Ta4Co5 (space group I4/mmm); r2SCAN; Ta–Co nearest-neighbor distance 2.43 Å; Co–Co nearest-neighbor distance 2.50 Å
Sc5BiSb4 (space group Immm); r2SCAN+rVV10; imaginary part of the dielectric constant due to interband transitions at 0.5 eV 4.9; imaginary part of the dielectric constant due to interband transitions at 0.75 eV 4.9; imaginary part of the dielectric constant due to interband transitions at 1 eV 14; imaginary part of the dielectric constant due to interband transitions at 1.25 eV 17; imaginary part of the dielectric constant due to interband transitions at 1.5 eV 18; imaginary part of the dielectric constant due to interband transitions at 2 eV 16